r2SCAN+rVV10 gives the etch step (*CH2)SiF2(CH3) + HF(g) → *CH3 + SiF3(CH3)(g) (HF breaking the last Si-C back bond) on (101) surface of α-cristobalite SiO$_{2}$ with a single-silanol density of 4.9 nm⁻² (1.63 nm² cell) a theoretical post-step slab gap (thin slab, incl. surface states, free of gaseous products) of 6.63 eV. HSE06-D3(BJ)//r2SCAN+rVV10 predicts that the reaction ZnEt2 → ZnEt* + Et* (dissociative adsorption) on bare β-Si3N4(0001) (1.50 nm² cell) has a theoretical thin-slab band gap with surface states for the starting surface of 3.77 eV, a top of the slab's occupied states referenced to vacuum before the step of -6.76 eV, a lowest unoccupied orbital energy of the unreacted slab on the vacuum scale of -2.99 eV and a theoretical band gap E$_{g}$ of the thin slab with its surface states in the product-adsorbed configuration of 3.48 eV. HSE06-D3(BJ)//r2SCAN+rVV10 gives the etch step (*Si)3Si(NH2) + H2O(g) → (*Si)2Si(NH2)(OH) + *SiH (H2O breaking the Si-Si back bond) on H/Si(111) at a coverage of one H on every top-layer Si atom (1.15 nm² cell) (remark: its k-points omit Γ, so the gap may be too wide) a theoretical electronic band gap of the thin slab prior to the step, with surface states included of 1.85 eV, a highest occupied orbital energy of the initial slab on the absolute vacuum scale of -5.04 eV, a slab conduction band minimum (CBM) including surface states, relative to vacuum, before reaction of -3.19 eV, a theoretical HOMO–LUMO gap of the thin slab at the transition state, including surface states of 1.56 eV and a theoretical energy gap E$_{g}$ of the thin slab with its surface states after reaction, before product desorption of 1.91 eV. HSE06-D3(BJ)//r2SCAN+rVV10 gives the etch step *Ga + *NH2 + HCl(g) → *Ga-Cl + NH3(g) (HCl turning NH2 into NH3; once the site has reacted with 2 HCl) on pristine GaN(10$\bar{1}$0) (0.99 nm² cell) a theoretical electronic band gap of the thin slab prior to the step, with surface states included of 2.95 eV, a highest occupied orbital energy of the initial slab on the absolute vacuum scale of -7.18 eV, a slab conduction band minimum (CBM) including surface states, relative to vacuum, before reaction of -4.23 eV, a theoretical post-step slab gap (thin slab, incl. surface states, free of gaseous products) of 2.95 eV, a highest occupied energy level of the slab relative to vacuum after the reaction step and removal of any gaseous product of -7.58 eV and a slab LUMO energy vs. vacuum after reaction, with any gas-phase product removed of -4.63 eV. HSE06-D3(BJ)//r2SCAN+rVV10 predicts that the etch step (*Ge)2(*GeH)GeF + HF(g) + NH3(g) → (*Ge)(*GeH)GeF2 + *GeH + NH3(g) (HF breaking the Ge-Ge back bond, with NH3 as the proton's relay) on Ge(100)-(2×1):H with one H per dimer atom (1.28 nm² cell) (remark: its k-points omit Γ, so the gap may be too wide; the saddle covers only a later part of the step) has a theoretical HOMO–LUMO gap of the thin slab at the transition state, including surface states of 1.73 eV. HSE06-D3(BJ)//r2SCAN+rVV10 gives the reaction OH* → O* + H* (decomposition of an adsorbed fragment; the group's H moves to a surface N atom that is three or more bonds from its site, and its O atom bonds to a surface Al atom that is two bonds from its site) at two bonded surface atoms (Al-OH and N-H) on otherwise clean AlN(11-20) (1.07 nm² cell) (remark: its k-points omit Γ, so the gap may be too wide) a theoretical thin-slab band gap with surface states for the starting surface of 4.24 eV, a top of the slab's occupied states referenced to vacuum before the step of -6.46 eV, a lowest unoccupied orbital energy of the unreacted slab on the vacuum scale of -2.22 eV, a theoretical HOMO–LUMO gap of the thin slab at the TS (including surface states) of 4.52 eV and a theoretical band gap E$_{g}$ of the thin slab with its surface states in the product-adsorbed configuration of 4.25 eV. HSE06-D3(BJ)//r2SCAN+rVV10 predicts that the etch step (*Ge)(*GeH)(*Si)SiF + HF(g) + H2O(g) → (*GeH)(*Si)SiF2 + *GeH + H2O(g) (HF breaking the Si-Ge back bond, with H2O as the proton's relay) on Si0.5Ge0.5(100)-(2×1), with one H on each dimer atom (at the Si that starts bonded to F at 1.61, Si at 2.36, Ge at 2.39 and Ge at 2.46 Å, whose 2.39 Å bond breaks, 1.22 nm² cell) (remark: its k-points omit Γ, so the gap may be too wide; one random arrangement of the alloy; the saddle covers only a later part of the step) has a theoretical HOMO–LUMO gap of the thin slab at the transition state, including surface states of 1.93 eV. HSE06-D3(BJ)//r2SCAN+rVV10 gives the etch step (*C)2SiF2 + HF(g) → (*C)SiF3 + *CH (HF breaking the Si-C back bond; once the site has reacted with 1 HF) on (0001) face of 4H-SiC with one hydrogen atom bonded to every surface silicon atom (0.98 nm² cell) (remark: on the hexagonally stacked one of this polytype's two terraces) a theoretical electronic band gap of the thin slab prior to the step, with surface states included of 3.38 eV, a highest occupied orbital energy of the initial slab on the absolute vacuum scale of -6.77 eV, a slab conduction band minimum (CBM) including surface states, relative to vacuum, before reaction of -3.40 eV and a theoretical HOMO–LUMO gap of the thin slab at the transition state, including surface states of 3.35 eV. HSE06-D3(BJ)//r2SCAN+rVV10 gives the etch step *Zn + *OH + HF(g) → *Zn-F + H2O(g) (HF turning OH into H2O; once the site has reacted with 1 HF) on pristine (10$\bar{1}$0) facet of hexagonal wurtzite ZnO (1.34 nm² cell) a theoretical electronic band gap of the thin slab prior to the step, with surface states included of 2.53 eV, a highest occupied orbital energy of the initial slab on the absolute vacuum scale of -6.99 eV, a slab conduction band minimum (CBM) including surface states, relative to vacuum, before reaction of -4.47 eV, a theoretical post-step slab gap (thin slab, incl. surface states, free of gaseous products) of 2.53 eV, a highest occupied energy level of the slab relative to vacuum after the reaction step and removal of any gaseous product of -7.00 eV and a slab LUMO energy vs. vacuum after reaction, with any gas-phase product removed of -4.47 eV. r2SCAN+rVV10 gives the etch step HBr(g) → Br (on 1 Al) + H (on 1 O) (HBr splitting its H-Br bond, starting over Al and O) on clean alpha-Al$_{2}$O$_{3}$ (1$\bar{1}$02) (1.22 nm² cell) a theoretical electronic band gap of the thin slab prior to the step, with surface states included of 4.76 eV and a theoretical energy gap E$_{g}$ of the thin slab with its surface states after reaction, before product desorption of 4.66 eV.